First-principles data

We ran DFT-r2SCAN on monoclinic Ag3 Sb2 Sr1(1 1 1) (C2/m, #12) and found that its work function is 4.28 eV.
We ran DFT-r2SCAN on monoclinic Co1 Ni1 Tb3(4 0 -3) (C2/m, #12) and found that its work function is 2.73 eV.
We ran DFT-r2SCAN on orthorhombic S3 Sb1 Sc4(2 0 1) (Cmmm, #65) and found that its work function is 3.28 eV.
When hexagonal Co3 Fe1 Ni3(0001) (P63/m, #176) is calculated with DFT-r2SCAN, the work function is 4.96 eV.
When the (101) surface of epsilon-Ti2N (P42/mnm) is calculated with DFT-r2SCAN, the work function is 3.03 eV.
When orthorhombic Co1 Ni1 Y1(1 1 0) (Imma, #74) is calculated with DFT-r2SCAN, the work function is 3.16 eV.
We ran DFT-PBEsol on A15 Nb3Ga(2 2 1) (Pm-3n, #223) and found that its work function is 3.97 eV.
We ran DFT-r2SCAN on cubic Al5 Mn24(1 1 0) (I-43m, #217) and found that its work function is 4.17 eV.
We ran DFT-r2SCAN on tetragonal Pt5 Sb1 Si1(1 0 2) (P4/mmm, #123) and found that its work function is 4.95 eV.
When monoclinic Ga1 La2 Ni1(0 0 1) (P21/m, #11) (no spin) is calculated with r2SCAN+rVV10, the work function is 2.39 eV.
When monoclinic niobium diarsenide(2 0 -1) (C2/m, #12) is calculated with DFT-r2SCAN, the work function is 4.99 eV.
We ran DFT-r2SCAN on the (010) surface of Co3In2Ge2 (Immm) and found that its work function is 4.43 eV.